DFT results

r2SCAN+rVV10 predicts that 3-atom W cluster on Cl-covered Si(100)-(2×1), each dimer atom bearing one Cl (best structure found, including reacted configurations) (remark: this method missed its lab check; an atom lies within the surface; includes the cost of raising sunken adatoms to the surface; it reacts with the surface, and a lower structure may well be missing) has a binding energy per atom against isolated adatoms (positive if bound) of 1.16 eV. rev-vdW-DF2 gives 2-atom W nanocluster on adsorbate-free beta-Si3N4(0001) (lowest-energy isomer identified, without surface reaction) (remark: the same calculation in r2SCAN+rVV10 missed its lab check; an atom lies within the surface; the intact adatom is only metastable; rests on an intact structure that is metastable against reacting with the surface; the surface is metastable, as it has a lower form) a binding energy per atom against isolated adatoms (positive if bound) of 0.23 eV and an energy to detach one atom as an isolated adatom of 0.46 eV. rev-vdW-DF2 predicts that a 5-atom Fe cluster on hydroxylated monoclinic HfO2(-111), with 2.3 terminal OH and 2.3 bridging OH per nm² (lowest-energy isomer identified, without surface reaction) (remark: the same calculation in r2SCAN+rVV10 missed its lab check; rests on an intact structure that is metastable against reacting with the surface) has a binding energy per atom against isolated adatoms (positive if bound) of 1.35 eV, an energy to detach one atom as an isolated adatom of 1.88 eV, an energy per atom relative to the bulk metal of 1.87 eV, a binding energy per atom against free atoms (positive if bound) of 3.17 eV and an energy to split into adsorbed clusters of 3 and 2 atoms of 2.01 eV. PBEsol predicts that Mg_5 cluster on the clean TiN(100) surface (lowest-energy isomer identified, without surface reaction) (remark: the same calculation in r2SCAN+rVV10 missed its lab check; a larger cell may hold a lower, longer shape; the flat form may be barely stable, or a saddle) has a binding energy per atom against isolated adatoms (positive if bound) of 0.62 eV, an energy to detach one atom as an isolated adatom of 0.63 eV, an energy per atom relative to the bulk metal of 0.38 eV, a binding energy per atom against free atoms (positive if bound) of 1.34 eV and an energy to split into adsorbed clusters of 3 and 2 atoms of 1.19 eV. PBEsol predicts that Fe_3 cluster on the clean GaN(10-10) surface (lowest-energy isomer identified, without surface reaction) (remark: the same calculation in r2SCAN+rVV10 missed its lab check; the intact adatom is only metastable; a cluster changed between flat and heaped in this method) has a binding energy per atom against isolated adatoms (positive if bound) of 1.06 eV and an energy to detach one atom as an isolated adatom of 1.44 eV. PBEsol predicts that a 4-atom Mn cluster on bare C54-TiSi2(001) (lowest-energy isomer identified, without surface reaction) (remark: the same calculation in r2SCAN+rVV10 missed its lab check; rests on an intact structure that is metastable against reacting with the surface; its magnetic state differs between methods; the thin slab distorts; the surface is metastable, as it has a lower form) has a binding energy per atom against isolated adatoms (positive if bound) of 0.61 eV, an energy to detach one atom as an isolated adatom of 0.58 eV, a binding energy per atom against free atoms (positive if bound) of 3.69 eV and an energy to split into adsorbed clusters of 2 and 2 atoms of 0.74 eV.